First-principles data

- AuZn3SbO6 in R-3c: DFT (PBE) (remark: doubtful: it includes the strain energy of another functional's geometry) formation energy -0.8 eV/atom
- intermetallic Mo2Co in Fm-3m, at p = 16 GPa: PET-OMAD-S (machine-learned potential) volume 14 Å³/atom
- cubic CsPbBr3 in Pm-3m, under uniaxial strain of -3% in the [110] direction: DFT (PBEsol) (remark: doubtful: the result may have an error that comes from the set-up or the analysis) electron effective mass 0.20 m_e
- ordered Mo0.75W0.25S2 in Pmm2, -1.6% biaxial strain parallel to (010): PBE+D3(BJ) hole mass (harmonic mean over directions) 0.782 m_e, energy relative to the unstrained cell 8.595 meV/atom, mean in-plane stress, positive in tension -4.892 GPa
- YAg in Pm-3m: DFT (r2SCAN) lattice constant a 3.628 Å, density 6.845 g/cm³, mean distance to the nearest neighbour 3.142 Å [expt.: a = 3.62 Å (CsCl type, 298 K)]
- NaMg4LaSb4 in P2/m, on the lattice of NaMg4LaBi4: PBEsol+D3(BJ) electron effective mass 0.33 m_e
- cobalt zinc carbide Co2ZnC in Fm-3m: DFT (PBE) formation energy 0.9 eV/atom
- hafnium zirconium tin oxide HfZrSn2O8 in P-4m2: DFT (PBEsol) (remark: without LO-TO splitting) highest zone-center phonon 706 cm-1
- LiZnN in F-43m, +1.6% biaxial strain in the (110) plane, other dimensions held: DFT (PBEsol) lowest optical phonon at the zone centre (negative if imaginary) 308.6 cm⁻¹
- hexagonal close-packed Ni: DFT (LDA) density of states within about 0.2 eV of the Fermi level 1.970 states/eV per atom, spin polarisation near the Fermi level -82.20 %, largest spin moment on one atom 0.642 μB [expt.: Ni (fcc, Fm-3m): ordered moment 0.6 μB (for Ni, 0 K, neutron diffraction)]
- GeZr2O6 in Immm, at p = 4 GPa: PET-MAD-S 1.6 (machine-learned potential) volume 10 Å³/atom
- tetragonal PbTiO3 in P4mm, +2% biaxial strain in the (001) plane, other dimensions held: DFT (PBEsol) computed band gap 1.7 eV
- ordered VSe0.5S0.5 in Pmmn: DFT (PBEsol) longest distance from S to its first shell of neighbours 2.318 Å
- alpha-CsCl: PW91 computed smallest direct gap 5.068 eV [expt.: band gap 8.3 eV]
- nickel cadmium zinc oxide NiCdZn2O4 in Cm: SevenNet-l3i5 (machine-learned potential) volume 13 Å³/atom
- tin zinc oxide Sn3ZnO4 in Pmm2, ordered Pmm2 structure with 35% unlike-atom pairs: PBE+D3(BJ) volume 17 Å³/atom
- TiO2 in P3221, -0.8% biaxial strain in the (0001) plane: PW91 lowest optical phonon at the zone centre (negative if imaginary) -56.23 cm⁻¹
- GeSiN2O in Cm, -2.4% biaxial strain parallel to (001): PET-MAD-S 1.6 (machine-learned potential) volume 12 Å³/atom
- WS3 in P4/ncc, at 1.5 GPa: DFT (PBEsol) change in volume -7.733 %
- ordered CdS0.875Se0.125 in P3m1, under uniaxial strain of +3% in the [1-100] direction: DFT (LDA) lattice constant a 4.178 Å, lattice constant c 26.57 Å, density 5.086 g/cm³, mean distance to the nearest neighbour 2.508 Å, shortest distance from S to its first shell of neighbours 2.494 Å, longest distance from S to its first shell of neighbours 2.517 Å
- MgZnSi4O10 in Amm2, on the lattice of MgZnGe4O10: DFT (LDA) computed smallest direct gap 3.082 eV
- W2MoO9 in Cmmm, +2% biaxial strain in the (010) plane, other dimensions held: DFT (PBE) (remark: doubtful) energy relative to the unstrained cell 16.79 meV/atom
- sodium aluminum telluride NaAlTe2 in I4/mcm, +4.5% [100] uniaxial strain, lateral dimensions fixed: SCAN (remark: doubtful) hole mass (harmonic mean over directions) 0.770 m_e
- PbZn2PAs in P4mm: SCAN volume 23 Å³/atom